[hybrid DFT (HSE06)] InSb₂Se (Pm): calculated band gap = 0.00 eV
[DFT (r2SCAN)] BaNiZrS₃ (Cmcm): absorption of a small sphere in water (400 to 700 nm) = 15 μm²/μm³, absorption of a small sphere in water (700 to 1350 nm) = 2.8 μm²/μm³
[DFT (r2SCAN)] KCu₂VS₄ (Ama2): quadrupole coupling size (V) = 0.690 MHz, highest NQR line (V) = 0.144 MHz
[hybrid DFT (HSE06)] TiO(SeO₄) (Pnma): calculated band gap = 3.85 eV
[r2SCAN+rVV10] K₂Sc₂PaS₆ (C2/m): energy above hull = 19 meV/atom, cohesive energy = 5.24 eV/atom, density = 3.44 g/cm³, formation energy with spin-orbit coupling = -2.005 eV/atom
[DFT (r2SCAN)] PtAu₂Ga₆ (Immm): electrons per atom (filled shells, Pt 5d) = 8.9, band centre from the Fermi level (filled shells, Pt 5d) = -4.11 eV, electrons per atom (filled shells, Au 5d) = 9.5, band centre from the Fermi level (filled shells, Au 5d) = -5.70 eV, electrons per atom (filled shells, Ga 4s) = 1.2, band centre from the Fermi level (filled shells, Ga 4s) = -6.45 eV
[DFT (r2SCAN)] AcZnSbO₅ (C2/c): mean Bader charge (Zn) = 1.30 e, mean Bader charge (Ac) = 2.36 e, mean Bader charge (Sb) = 3.08 e, mean Bader charge (O) = -1.35 e
[DFT (r2SCAN)] LuNbO₄ (C2/m): field gradient Vzz (Lu) = 4.24 ×10²¹ V/m², field gradient's asymmetry (Lu) = 0.61, quadrupole coupling size (Lu) = 358 MHz, highest NQR line (Lu) = 73.7 MHz, field gradient Vzz (Nb) = -3.31 ×10²¹ V/m², field gradient's asymmetry (Nb) = 0.21